DFT results

[r2SCAN] NaEr(PO₄)F (space group C2/m) (remark: 4f moments left out): total magnetic moment per atom = 0.0 μB/atom
[r2SCAN+rVV10] titanium bismuth hydride Ti₄Bi₂H (space group I4/mmm): total magnetic moment per atom = 0.0 μB/atom
[r2SCAN] Ta6AsSe3 (space group P21/m): total magnetic moment per atom = 0.0 μB/atom
[PBEsol] CaAl2Si2 (space group P-3m1): total magnetic moment per atom = 0.0 μB/atom
[r2SCAN] scandium hafnium silicide Sc₂Hf₄Si₃ (space group I4/mcm): total magnetic moment per atom = 0.1 μB/atom
[PBE] CaAuBi (space group F-43m): total magnetic moment per atom = 0.0 μB/atom
[r2SCAN] NaVO₃·H₂O (space group Pna2₁): total magnetic moment per atom = 0.0 μB/atom
[rev-vdW-DF2] lead(IV) oxide (space group P3̄m1): total magnetic moment per atom = 0.0 μB/atom